Relaxed structures from a DFT study of a Ge dangling bond (backed by two Si and one Ge) near the interface of SiO2 on relaxed Si0.75Ge0.25(001)

They can include metastable forms and reference structures, such as a clean host or a free molecule. Learned potentials proposed many of the starting structures, and made any amorphous part.

A reaction's end (FGe24H4O72Si112, net moment 1 μB), relaxed in HSE06:
213
Lattice="10.9898 0 0 0 10.9898 0 0.0872 0.6446 30.3031" pbc="T T T"
H 2.729 8.35 0.049
O 10.615 5.284 0.168
O 10.917 0.375 0.329
O 5.296 9.125 0.429
O 3.521 10.948 0.403
Ge 6.605 1.213 0.543
Ge 1.721 7.327 0.556
Si 4.691 4.72 0.722
Si 6.572 6.268 0.745
Si 0.961 1.539 0.834
Si 9.868 10.197 0.798
Si 9.501 4.377 0.918
Si 5.771 8.24 1.729
Si 2.74 0.408 1.805
Si 5.593 2.914 1.941
Si 2.872 5.711 1.899
Si 0.11 8.506 1.938
Si 8.203 0.219 2.051
Si 10.833 2.977 2.193
Si 8.203 5.67 2.283
Si 4.207 7.119 3.233
Si 1.539 9.839 3.24
Si 4.144 1.624 3.269
Si 1.447 4.347 3.272
Si 9.684 7.163 3.331
Si 6.941 9.679 3.273
Si 9.524 1.565 3.48
Si 6.921 4.162 3.476
Ge 5.502 0.128 4.6
Si 2.861 8.473 4.641
Ge 0.063 0.154 4.662
Si 2.8 2.983 4.66
Ge 0.051 5.708 4.671
Ge 5.497 5.662 4.677
Si 8.334 8.468 4.725
Si 8.274 2.918 4.886
Ge 6.866 1.499 6.133
Ge 1.433 1.598 6.063
Si 4.125 4.314 6.096
Si 9.679 4.331 6.122
Ge 1.458 7.112 6.061
Ge 6.94 7.058 6.072
Si 4.16 9.801 6.075
Si 9.678 9.805 6.111
Si 2.806 0.187 7.438
Si 5.538 8.453 7.435
Si 8.313 0.165 7.481
Si 5.495 2.943 7.458
Si 0.05 2.959 7.463
Si 2.791 5.693 7.456
Si 8.306 5.682 7.471
Si 0.048 8.452 7.468
Si 4.133 1.582 8.806
Si 9.662 1.584 8.806
Si 1.432 4.309 8.805
Si 6.926 4.288 8.792
Si 4.156 7.089 8.784
Si 9.646 7.084 8.807
Si 1.443 9.809 8.807
Si 6.93 9.789 8.803
Si 2.803 2.962 10.17
Si 8.311 2.951 10.162
Ge 5.517 5.678 10.151
Ge 11.001 5.661 10.165
Si 2.814 8.453 10.17
Si 8.289 8.451 10.169
Ge 0.049 11.18 10.195
Ge 5.535 11.185 10.164
Ge 1.45 1.615 11.614
Ge 6.941 1.602 11.584
Si 4.147 4.306 11.556
Si 9.635 4.292 11.576
Ge 1.431 7.051 11.554
Ge 6.909 7.082 11.569
Si 4.169 9.805 11.556
Si 9.639 9.791 11.557
Si 5.556 3.027 12.935
Si 2.775 5.628 12.938
Si 8.273 5.666 12.918
Si 10.986 8.397 12.899
Si 5.5 8.453 12.947
Si 2.877 11.192 12.946
Si 8.309 11.162 12.938
Si 11.021 2.994 12.982
Si 1.361 9.837 14.119
Si 4.088 7.055 14.239
Si 4.26 1.63 14.285
Si 9.617 1.621 14.272
Si 6.877 4.418 14.343
Si 9.627 7.002 14.272
Si 6.949 9.766 14.276
Si 1.42 4.322 14.386
Si 8.278 3.028 15.603
Si 8.309 8.398 15.633
Ge 11.018 11.177 15.566
Si 2.816 2.9 15.677
Ge 5.689 11.215 15.668
Ge 11.019 5.743 15.784
Ge 5.466 5.837 15.752
Si 2.884 8.128 15.952
Ge 3.638 10.262 16.587
Si 1.918 0.954 16.744
Si 10.096 9.384 16.8
Si 7.117 1.621 17.02
Si 4.189 4.264 17.048
Si 0.802 7.717 16.969
Ge 9.749 4.133 17.14
Si 6.871 7.275 17.15
H 3.631 7.427 17.073
H 10.765 3.072 17.583
O 8.345 1.012 17.944
O 7.531 6.111 18.065
Si 5.419 2.635 18.236
O 3.262 5.029 18.197
O 6.33 8.398 18.226
O 9.744 9.82 18.349
F 3.646 9.853 18.306
O 1.74 0.802 18.389
O 4.264 1.512 18.54
O 0.972 7.591 18.616
Si 8.695 5.368 18.898
Si 8.857 10.962 19.069
Si 2.861 1.483 19.347
O 0.859 5.091 19.301
Si 2.355 4.525 19.439
O 2.252 2.953 19.489
O 9.702 6.496 19.493
O 5.926 3.108 19.698
Si 0.314 6.567 19.674
Si 6.499 9.064 19.7
O 7.53 10.296 19.689
O 9.746 0.714 20.213
O 8.005 4.62 20.158
O 5.112 9.631 20.308
Si 6.562 4.16 20.724
O 3.14 0.949 20.83
O 7.043 7.981 20.792
O 2.95 4.974 20.859
O 5.533 5.392 20.859
O 3.842 7.404 20.88
O 0.727 6.893 21.193
Si 4.116 5.911 21.416
Si 4.246 8.863 21.434
Si 10.292 11.306 21.689
O 2.918 9.63 21.912
O 9.951 9.743 21.873
O 0.888 11.451 21.933
O 6.761 3.413 22.128
Si 2.47 11.179 22.08
Si 6.772 8.009 22.394
O 5.295 8.627 22.671
O 9.515 1.166 22.815
Si 0.437 6.641 22.756
O 4.051 5.861 23.024
O 6.912 6.511 22.951
O 10.137 7.506 23.142
O 10.925 5.156 23.157
O 7.85 8.912 23.168
Si 9.455 8.94 23.17
O 3.005 0.654 23.53
O 1.757 6.984 23.631
Si 6.379 3.072 23.652
O 5.029 2.219 23.758
Si 9.1 1.842 24.217
O 7.531 2.14 24.254
Si 3.104 6.327 24.25
O 9.927 3.19 24.4
Si 7.063 5.859 24.419
O 6.245 4.463 24.473
Si 10.051 4.776 24.47
O 9.92 9.579 24.54
Si 3.945 1.395 24.614
O 8.618 5.502 24.602
O 2.786 5.032 25.143
O 3.883 7.398 25.174
O 3.047 2.453 25.428
O 9.395 0.924 25.502
O 6.481 6.926 25.498
O 4.634 11.411 25.723
O 10.847 5.178 25.809
Si 10.083 10.504 25.808
O 0.682 10.67 26.029
Si 3.164 3.867 26.177
Si 5.129 7.517 26.205
O 5.234 9.059 26.688
O 4.606 4.075 26.874
Si 4.494 10.46 27.04
O 9.414 9.831 27.12
O 2.917 10.236 27.314
O 2.162 3.878 27.417
Si 10.58 5.113 27.389
Si 1.447 10.851 27.436
O 4.882 6.609 27.52
O 9.086 5.632 27.743
O 1.389 1.415 27.805
O 10.723 3.59 27.967
Si 5.143 5.086 28.01
O 6.707 4.709 28.148
O 0.669 6.124 28.068
Si 1.191 2.934 28.264
O 5.065 11.091 28.441
O 0.628 10.009 28.547
Si 10.06 9.533 28.567
Si 7.952 5.428 28.867
O 10.092 7.984 28.965
Si 0.305 6.975 29.397
O 4.438 4.936 29.46
O 7.385 6.808 29.541
H 7.406 2.396 29.616
O 9.248 10.325 29.711
O 1.558 3.016 29.827
O 8.563 4.481 30.049
Si 5.071 11.221 30.081

A reaction's end (FGe24H3O72Si112), relaxed in HSE06:
212
Lattice="10.9898 0 0 0 10.9898 0 0.0872 0.6446 30.3031" pbc="T T T"
H 2.724 8.345 0.055
O 10.606 5.284 0.173
O 10.91 0.37 0.329
O 5.291 9.119 0.437
O 3.516 10.942 0.405
Ge 6.6 1.208 0.55
Ge 1.716 7.321 0.562
Si 4.686 4.715 0.725
Si 6.568 6.262 0.749
Si 0.955 1.534 0.833
Si 9.862 10.192 0.797
Si 9.495 4.372 0.921
Si 5.765 8.233 1.736
Si 2.732 0.402 1.806
Si 5.585 2.908 1.946
Si 2.867 5.704 1.903
Si 0.101 8.5 1.94
Si 8.197 0.21 2.055
Si 10.828 2.97 2.195
Si 8.196 5.662 2.288
Si 4.201 7.111 3.24
Si 1.531 9.832 3.242
Si 4.136 1.617 3.273
Si 1.441 4.339 3.276
Si 9.677 7.157 3.334
Si 6.936 9.671 3.279
Si 9.519 1.558 3.483
Si 6.912 4.155 3.481
Ge 5.494 0.119 4.603
Si 2.85 8.465 4.643
Ge 0.056 0.146 4.667
Si 2.792 2.974 4.665
Ge 0.044 5.701 4.674
Ge 5.49 5.653 4.684
Si 8.327 8.46 4.731
Si 8.267 2.909 4.888
Ge 6.858 1.491 6.135
Ge 1.426 1.589 6.07
Si 4.117 4.304 6.103
Si 9.671 4.323 6.124
Ge 6.933 7.049 6.08
Ge 1.45 7.104 6.065
Si 4.149 9.793 6.077
Si 9.671 9.797 6.117
Si 2.799 0.177 7.445
Si 5.524 8.444 7.437
Si 5.487 2.932 7.466
Si 0.04 2.952 7.465
Si 2.781 5.685 7.461
Si 8.298 5.672 7.477
Si 0.04 8.441 7.474
Si 8.302 11.146 7.484
Si 4.126 1.57 8.816
Si 9.65 1.577 8.808
Si 1.421 4.301 8.808
Si 6.918 4.277 8.799
Si 4.147 7.077 8.791
Si 9.638 7.073 8.816
Si 1.436 9.798 8.814
Si 6.913 9.781 8.801
Si 8.302 2.941 10.171
Si 2.792 2.955 10.171
Ge 10.995 5.65 10.177
Ge 5.508 5.664 10.159
Si 2.807 8.44 10.179
Si 8.264 8.44 10.162
Ge 0.037 11.173 10.192
Ge 5.527 11.172 10.179
Si 9.607 9.785 11.535
Ge 1.441 1.61 11.609
Ge 6.933 1.596 11.599
Si 4.136 4.292 11.565
Si 9.626 4.279 11.588
Ge 1.424 7.04 11.568
Ge 6.897 7.072 11.578
Si 4.16 9.79 11.572
Si 8.263 5.657 12.927
Si 10.944 8.4 12.866
Si 2.849 11.182 12.937
Si 8.307 11.155 12.946
Si 5.536 3.011 12.952
Si 11.017 2.98 12.988
Si 2.777 5.617 12.957
Si 5.49 8.432 12.969
Si 1.35 9.789 14.104
Si 4.241 1.6 14.294
Si 9.627 1.603 14.29
Si 4.074 7.044 14.289
Si 9.628 6.996 14.268
Si 6.956 9.749 14.281
Si 1.423 4.296 14.395
Si 6.858 4.416 14.35
Si 2.593 8.39 15.509
Si 8.274 3.022 15.604
Si 8.323 8.388 15.642
Ge 0.046 11.155 15.58
Si 2.812 2.869 15.702
Ge 5.687 11.187 15.672
Ge 11.031 5.737 15.777
Ge 5.462 5.831 15.792
Ge 3.653 10.192 16.579
Si 1.948 0.905 16.779
Si 10.118 9.358 16.818
Si 7.123 1.602 17.017
Si 0.851 7.698 16.956
Ge 9.753 4.13 17.137
Si 4.194 4.239 17.061
Si 6.887 7.271 17.161
H 10.768 3.064 17.574
O 8.359 0.991 17.93
O 7.546 6.112 18.081
O 3.276 5.068 18.177
O 6.343 8.398 18.229
F 3.661 9.613 18.239
Si 5.435 2.609 18.251
O 1.792 0.747 18.432
O 9.756 9.799 18.365
O 4.32 1.449 18.584
O 1.058 7.556 18.597
Si 8.72 5.372 18.902
Si 8.869 10.952 19.067
O 0.876 5.07 19.302
Si 2.902 1.473 19.366
O 2.317 2.957 19.421
Si 2.383 4.532 19.419
O 9.741 6.508 19.463
O 5.967 3.114 19.694
Si 0.353 6.559 19.657
Si 6.502 9.071 19.7
O 7.536 10.302 19.692
O 9.757 0.715 20.206
O 8.034 4.641 20.178
O 5.11 9.64 20.296
Si 6.588 4.168 20.727
O 2.974 4.966 20.844
O 7.04 7.989 20.797
O 3.152 0.991 20.871
O 5.55 5.394 20.859
O 3.855 7.405 20.883
O 0.752 6.883 21.181
Si 4.131 5.91 21.412
Si 4.249 8.871 21.428
Si 10.297 11.314 21.686
O 0.893 0.468 21.939
O 2.918 9.64 21.895
O 9.954 9.752 21.871
O 6.773 3.417 22.131
Si 2.474 11.186 22.094
Si 6.771 8.02 22.398
Si 0.445 6.638 22.744
O 5.296 8.648 22.669
O 9.517 1.179 22.805
O 4.052 5.855 23.02
O 6.901 6.522 22.957
O 10.139 7.502 23.11
O 10.932 5.155 23.154
O 7.857 8.916 23.17
Si 9.462 8.938 23.163
O 3.01 0.639 23.55
O 1.761 6.985 23.625
Si 6.384 3.072 23.654
O 5.037 2.212 23.757
Si 9.107 1.845 24.214
Si 3.106 6.325 24.246
O 7.539 2.146 24.259
O 9.937 3.19 24.406
Si 7.062 5.86 24.42
O 6.243 4.464 24.472
Si 10.055 4.778 24.466
O 9.939 9.56 24.537
Si 3.954 1.393 24.622
O 8.619 5.501 24.588
O 2.785 5.033 25.142
O 3.89 7.394 25.169
O 3.053 2.456 25.426
O 9.403 0.912 25.488
O 6.486 6.923 25.507
O 4.644 11.415 25.735
O 10.844 5.188 25.808
Si 10.091 10.494 25.802
O 0.69 10.663 26.027
Si 3.164 3.869 26.177
Si 5.131 7.515 26.207
O 5.235 9.057 26.688
O 4.604 4.079 26.874
Si 4.498 10.458 27.046
O 9.418 9.827 27.115
O 2.92 10.236 27.318
O 2.16 3.876 27.415
Si 10.577 5.112 27.388
Si 1.449 10.848 27.436
O 4.878 6.61 27.523
O 9.083 5.63 27.743
O 1.387 1.414 27.8
O 10.72 3.587 27.958
Si 5.14 5.087 28.013
O 0.667 6.118 28.073
O 6.704 4.71 28.151
Si 1.188 2.932 28.26
O 5.068 11.084 28.449
O 0.628 10.008 28.546
Si 10.061 9.53 28.564
Si 7.95 5.426 28.87
O 10.092 7.982 28.962
Si 0.301 6.971 29.401
O 4.434 4.934 29.462
O 7.383 6.805 29.545
H 7.4 2.392 29.623
O 9.245 10.321 29.707
O 1.549 3.012 29.825
O 8.561 4.477 30.049
Si 5.068 11.215 30.088
